DFT results

formula & symmetry & case & functional & remark & result \\
\hline
ferroelectric orthorhombic hafnium oxide & - & Ta substitutional on Hf adjacent to a Sr substitutional on Hf, charge 0, spin 1/2, about C1 symmetry, nucleus: O with 3 Hf at 2.03 to 2.14 Å, 4.55 Å from the atom with the most spin & r2SCAN on HSE06 geometries & this charge is never the stable one; the electron may be partly the host's own; in a test radical the isotropic part was over 25% off the all-electron value & isotropic ¹⁷O hyperfine coupling a -3.94 MHz; axial ¹⁷O hyperfine coupling b (A∥ = a + 2b) -3.99 MHz \\
HfZrO$_4$ (HZO) & Pc & Sc substitutional on Hf adjacent to a F substitutional on O, polar orthorhombic phase, Hf and Zr in alternate (001) planes, charge +1, spin 1/2, on the O site with 2 Hf and 1 Zr at a mean 2.11 Å, about C1 symmetry, nucleus: O with 1 Hf at 2.02 Å, 1 Zr at 2.13 Å and 1 Sc at 2.14 Å, 2.78 Å from the atom with the most spin & DD-PBE0 on HSE06 geometries & a lower, rearranged state exists & isotropic ¹⁷O hyperfine coupling a -4.10 MHz; axial ¹⁷O hyperfine coupling b (A∥ = a + 2b) -4.28 MHz; quadrupole coupling eQVzz/h of ¹⁷O 1.73 MHz; net spin on the atom (in its Voronoi cell) 0.023 electrons \\
sapphire (alumina) & - & Ir substitutional on Al, charge +3, spin 3/2, about C3 symmetry, nucleus: O with 4 Al at 1.78 to 1.99 Å, 3.79 Å from the atom with the most spin, mean of 3 alike & r2SCAN on HSE06 geometries & in a test radical the isotropic part was over 25% off the all-electron value & isotropic ¹⁷O hyperfine coupling a -1.20 MHz; axial ¹⁷O hyperfine coupling b (A∥ = a + 2b) -0.79 MHz \\
monoclinic zirconia & - & Ni substitutional on Zr, charge +2, spin 1, about C1 symmetry, nucleus: O with 1 Ni at 2.00 Å and 3 Zr at 2.19 to 2.66 Å, 2.93 Å from the atom with the most spin & PBEsol on HSE06 geometries & a lower, rearranged state exists & isotropic ¹⁷O hyperfine coupling a -3.84 MHz; axial ¹⁷O hyperfine coupling b (A∥ = a + 2b) -7.23 MHz; quadrupole coupling eQVzz/h of ¹⁷O -5.17 MHz; net spin on the atom (in its Voronoi cell) 0.098 electrons \\
monoclinic gallium oxide & - & Ca substitutional on Ga adjacent to a Be substitutional on Ga, charge -1, spin 1/2, on the Ga site with 4 O at a mean 1.84 Å and the Ga site with 6 O at a mean 2.00 Å, about C1 symmetry, nucleus: O with 3 Ga at 1.84 to 1.95 Å, 2.76 Å from the atom with the most spin & HSE & - & isotropic ¹⁷O hyperfine coupling a -3.08 MHz; axial ¹⁷O hyperfine coupling b (A∥ = a + 2b) -3.55 MHz; quadrupole coupling eQVzz/h of ¹⁷O 6.87 MHz; field-gradient asymmetry η 0.12; net spin on the atom (in its Voronoi cell) 0.017 electrons; net s spin on the atom (in its PAW sphere) 0.001 electrons \\